Task: estimate the HSE06 on r²SCAN geometries result for an O atom (bonded to 2 In and 1 Ga; 3.35 Å from the defect) at an O vacancy (charge +2; the missing O was bonded to 2 In and 1 Ga; nearest metals In at 2.3 Å, Ga at 2.3 Å, In at 2.4 Å, Ga at 3.2 Å and In at 3.4 Å) in amorphous In-Ga-O with In:Ga = 3:1 (remark: such values missed their lab check; a learned potential made the glass; includes a lasting rearrangement of the glass).
Answer: quadrupole coupling C_Q of ¹⁷O 5.50 MHz

Task: estimate the HISS result for an O vacancy with added N near the interface of amorphous Al2O3 on amorphous InGa3Zn2O8 (1.2 Å into the amorphous Al2O3 from interface 1) (remark: one site in one model; a nearby site is lower; a lower state of another sort isn't counted; includes a wider rearrangement of the stack; a lower structure may be missing; the passivant doesn't stay bonded at the defect; not checked against measurements).
Answer: binding energy (positive if bound) relative to a free N atom (Fermi level at the VBM of amorphous InGa3Zn2O8) 7.59 eV

Task: estimate the HSE06 result for F on O's site next to Ga on Zr's site in monoclinic ZrO2 (P21/c) (charge -1, spin 1/2, on the O site with 3 Zr at a mean 2.09 Å, about C1 symmetry, nucleus: O with 2 Zr at 2.03 to 2.06 Å and 1 Ga at 2.07 Å, 2.07 Å from the atom with the most spin) (remark: this charge is never the stable one).
Answer: isotropic ¹⁷O hyperfine coupling a -38.2 MHz, axial ¹⁷O hyperfine coupling b (A∥ = a + 2b) -5.67 MHz, quadrupole coupling eQVzz/h of ¹⁷O -1.17 MHz, field-gradient asymmetry η 0.68, net spin on the atom (in its Voronoi cell) 0.042 electrons and net s spin on the atom (in its PAW sphere) 0.004 electrons

Q: What does ωB97M-V/C-PCM//B3LYP-D4 give for hydrolysis of the Si-N bond of Si(NH<sub>2</sub>)<sub>2</sub>-NH in ring Si(NH<sub>2</sub>)<sub>2</sub>NH(SiH<sub>2</sub>NH)<sub>3</sub>, a cluster model of silicon nitride, in water (3 further explicit waters, in pure water, associative path) (remark: this method missed its lab check)?
A: The Gibbs energy of the reactant complex relative to the separated reactants (25 °C) is 18.7 kJ/mol, the Gibbs energy of the first transition state relative to the separated reactants (Si-O forms, 25 °C) is 87.9 kJ/mol, the Gibbs energy of the first intermediate relative to the separated reactants (adduct, 25 °C) is 7.6 kJ/mol, the Gibbs energy of the second transition state relative to the separated reactants (H transfer, 25 °C) is 60.1 kJ/mol, the Gibbs energy of the second intermediate relative to the separated reactants (adduct, 25 °C) is 55.3 kJ/mol and the Gibbs energy of the third intermediate relative to the separated reactants (adduct, 25 °C) is 38.6 kJ/mol.

Q: What does RPBE give for a single F atom adsorbed on W(100) (remark: the same calculation in r2SCAN+rVV10 missed its lab check on barriers)?
A: The hopping diffusion barrier in the easiest direction is 0.182 eV and the hopping diffusion barrier in the second easiest direction is 0.394 eV.

Task: estimate the rev-vdW-DF2 result for the reaction 3 Ni(dmap)2(g) + 1/2 [AlCl3]2(g) + 3/2 H2(g) → Ni3Al(s) + 3 Hdmap(g) + 3 CH3N(CH3)CH2C(CH3)O(g) + 3 HCl(g) (Hdmap: 1-dimethylamino-2-propanol, dmap: 1-dimethylamino-2-propoxide) (remark: this method missed its lab check, putting depositions too far uphill).
Answer: electronic reaction energy 2.23 eV, reaction free energy with each gas at 1 bar (200 °C) -2.27 eV, reaction free energy with each gas at 1 bar (300 °C) -3.15 eV and reaction free energy with each gas at 1 bar (400 °C) -4.02 eV

Q: What does r²SCAN+rVV10 give for the etch step (*Ge)(*GeH)GeF2 + HF(g) + HF(g) → (*Ge)GeF3 + *GeH2 + HF(g) (HF breaking the Ge-Ge chain bond, with a second HF as the proton's relay; once the site has reacted with 1 HF) on H/Ge(110) at a coverage of one H on every top-layer Ge atom (1.36 nm² cell) (remark: not checked against measurements; a better way to the gas may need less)?
A: The desorption energy of the gaseous product is 0.44 eV.

Q: What does r2SCAN give for the complex formed by oxygen on the carbon site and aluminum on the silicon site (OC–AlSi) in 4H-silicon carbide (#186) (4H polytype, charge +1, on the Si site with 4 C at 1.88 to 1.89 Å and the C site with 4 Si at 1.88 to 1.90 Å) (remark: such values missed their lab check)?
A: The initial-state C 1s binding-energy shift from the perfect crystal (mean over 2 atoms 2.4 Å from the defect's centre) is -0.18 eV, the initial-state C 1s binding-energy shift from the perfect crystal (one atom 2.5 Å from the defect's centre) is -0.22 eV, the initial-state Si 2p binding-energy shift from the perfect crystal (mean over 3 atoms 2.5 Å from the defect's centre) is 1.45 eV, the initial-state C 1s binding-energy shift from the perfect crystal (one atom 2.9 Å from the defect's centre) is 0.65 eV, the initial-state C 1s binding-energy shift from the perfect crystal (mean over 2 atoms 3.2 Å from the defect's centre) is 0.64 eV and the initial-state C 1s binding-energy shift from the perfect crystal (mean over 2 atoms 3.7 Å from the defect's centre) is 0.65 eV.